crystal, space group, theory, volume [Å^3/atom]
CuHfNS, R-3m, PBEsol, 13.6